Calculated properties

Pt3CoSi4 in P21/m, +2% biaxial strain in the (010) plane by DFT (PBEsol) → length of lattice vector a 5.497 angstrom, unit cell dimension b 3.436 angstrom, unit-cell edge length c 12.04 angstrom, density 11.05 g/cc, average nearest-neighbor distance ⟨d_NN⟩ 2.370 angstrom, distance from silicon to the closest atom in its first coordination shell 2.320 angstrom